First-principles data

With r²SCAN, we obtain for a regular Si-Si bond with added NH near the interface of SiO2 on Si(001) (model 2) (1.9 Å into the Si from interface 1) (remark: one site in one model; shallow levels aren't counted; a lower structure may be missing) a defect charge stable across the Si bandgap of 0.00 e.